HfCp(NMe2)3 adsorbed on amorphous SiO2 with 4.1 F per nm², coverage 0.69 per nm², intact by RPBE-D3//r²SCAN+rVV10 (remark: not checked against measurements; one small patch, and a learned potential made the glass; the surface is metastable, as it has a lower form) -> energy of adsorption, negative when adsorption is favorable -0.68 eV